Computed values

DFT-r2SCAN gives lisitsynite (KBSi₂O₆) a longest K bond length in the first coordination shell of 2.679 Å.